Computed values

beta-Ga2O3 (space group C2/m), (Li_Ga–Fe_Ga) defect complex, charge -1, spin 2, on the Ga site with 4 O at a mean 1.84 Å and the Ga site with 6 O at a mean 2.00 Å, about C1 symmetry, nucleus: O with 2 Ga at 1.84 to 1.85 Å and 1 Fe at 1.93 Å, 1.93 Å from the atom with the most spin
functional: r2SCAN on HSE06 geometries
remark: in a test radical the isotropic part was over 25% off the all-electron value
¹⁷O A_iso: -17.7 MHz
¹⁷O anisotropic hfi parameter (A∥ − a)/2: 1.93 MHz

amorphous Ga-Zn-O with Ga:Zn = 1:1, Zn atom (bonded to 4 O; 3.69 Å from the defect) at an O vacancy (charge 0; the missing O was bonded to 3 Ga; nearest metals Ga at 1.5 Å, Ga at 1.9 Å, Ga at 2.1 Å, Zn at 3.2 Å and Zn at 3.6 Å)
functional: r2SCAN
remark: such values missed their lab check; a learned potential made the glass; includes a lasting rearrangement of the glass
⁶⁷Zn quadrupolar coupling constant C_Q: -16.9 MHz
quadrupolar asymmetry parameter η_Q: 0.29

tetragonal rutile SnO2, point defect Au_Sn, energetically preferred configuration in each charge state
functional: r2SCAN
remark: the spin is unsure; the supercell may bias an open shell's anisotropy; not checked against measurements
min eig(P_ij), elastic dipole tensor, q = -1, E_F − E_VBM = 0 (positive for expansion): 5.6 eV
P_2 (principal elastic dipole components ordered P_1 ≤ P_2 ≤ P_3, positive = expansive), q = -1, E_F = E_VBM: 8.0 eV
largest principal value of the elastic dipole tensor in charge state -1 with the Fermi level at the VBM (positive for lattice expansion): 9.2 eV

RuCp2 adsorbed on Ge(100)-(2×1), with one SH and one H on each dimer, and every SH on the same side of the row, adsorbed without dissociation, 0.78/nm²
functional: r2SCAN+rVV10
adsorbate charge state from Bader charge analysis (net charge, electron gain negative): 0.04 e
adsorption-induced change in vacuum level, ΔE_vac: -0.42 eV

α-cristobalite SiO2(101) slab terminated by 4.9 single Si–OH groups per nm² of surface, etch step (*O)ZrF3 + HCl(g) → *OH + ZrClF3(g) (HCl breaking the last Zr-O back bond; once the site has reacted with 2 HF; Zr in place of the reacting Si atom; the site also has a dative bond to *OH), 1.63 nm² surface cell
functional: transition-state theory on r2SCAN+rVV10
remark: this method missed its lab check on barriers; the products lie above the transition state
log10 of the elementary-step rate per free surface site in s⁻¹ from the gas at p = 1 Torr and T = 25 °C: 1.0
log10 of the elementary-step rate per free surface site in s⁻¹ from the gas at p = 1 Torr and T = 250 °C: 1.4
log10 of the elementary-step rate per free surface site in s⁻¹ from the gas at p = 1 Torr and T = 600 °C: 1.7
log10(k/s⁻¹) for barrier crossing from the adsorbed state at 25 °C: 5.5
log10(k/s⁻¹) for barrier crossing from the adsorbed state at 250 °C: 8.4
log10(k/s⁻¹) for barrier crossing from the adsorbed state at 600 °C: 9.9

amorphous In-Zn oxide (In:Zn = 1:3), O atom (bonded to 5 Zn; to 4 Zn without the defect; 2.71 Å from the defect) at an O vacancy (charge +2; the missing O was bonded to 4 Zn; nearest metals Zn at 1.5 Å, Zn at 1.9 Å, Zn at 2.8 Å, Zn at 2.9 Å and Zn at 3.0 Å)
functional: r2SCAN
remark: not checked against measurements; a learned potential made the glass; includes a lasting rearrangement of the glass; without the cell's charged background, about 0.2 eV higher per unit of positive charge; with the core hole its sign may differ
ΔE_B(O 1s, initial state) with respect to the pristine-film O average: -0.01 eV
initial-state O 1s core-level binding energy shift relative to the same atom in the defect-free structure: 0.43 eV

clean AlN(10-10), N atom (in C9H17HfN2; bonded to 2 C and Hf, and to Al of the surface; one of 2 alike) of reacted HfCp(NMe2)3 (split into C9H17HfN2 (on Al and N) and C2H6N (on Al)), adsorption density 0.59 nm⁻²
functional: HSE06 ΔSCF on r2SCAN+rVV10 geometries
remark: its lab check passed, but had no case like this; other products may be lower
E_B(N 1s) (adsorbate-free surface E_vac = 0, calibrated to one experimental line): 403.77 eV
N 1s relative binding energy (substrate line set to zero): 2.65 eV

an O vacancy near the interface of GeO2 on Ge(001), 4.8 Å into the amorphous GeO2 from interface 1, at a site bonded to 2 Ge
functional: TASK
remark: one site in one model; one charge is only metastable; the same calculation in HSE06 missed its lab check
trap energy E_T − E_V for the +1/0 transition, referenced to the Ge valence band: -0.63 eV
trap energy E_T − E_V for the 0/-1 transition, referenced to the Ge valence band: 1.14 eV